Simulation summary

With DFT (PBEsol), we obtain for AlCFe2Ru (P4/mmm) (spin spiral with a rotation angle of 120°) a mean distance to the nearest neighbour of 2.047 Å.

With TM, we obtain for USiS (P4/nmm) (+0.8% biaxial strain in the (001) plane) a density of states within about 0.2 eV of the Fermi level of 1.207 states/eV per atom, a spin polarisation near the Fermi level of 70.73 %, a largest spin moment on one atom of 1.715 μB, an energy relative to the unstrained cell of 2.369 meV/atom and a mean in-plane stress, positive in tension of 2.513 GPa.

With PET-OMat-S (machine-learned potential), we obtain for NSc2TiZn (P4/mmm) a lowest optical phonon at the zone centre (negative if imaginary) of 126.6 cm⁻¹.

With DFT-LDA, we obtain for CoCu4In3 (P3m1) a net magnetic moment of 0.21 μB/atom.

With SG4, we obtain for Fe3Ga2Si4 (Cmcm) (at the lattice parameters of Fe3Al2Si4) a density of states within about 0.4 eV of the Fermi level of 0.334 states/eV per atom.

Calculations on MoN4Ru2Ti (P-3m1) (under 9 GPa pressure) with LAK yield a density of states within about 0.2 eV of the Fermi level of 0.810 states/eV per atom.

Calculations on Fe7Pd2 (P-3m1) with DFT-LDA yield a net magnetic moment of 2.14 μB/atom.

With hybrid DFT (HSE06), we obtain for In3N2Sb (P31m) (under uniaxial strain of +1% in the [0001] direction) a density of states within about 0.4 eV of the Fermi level of 0.157 states/eV per atom.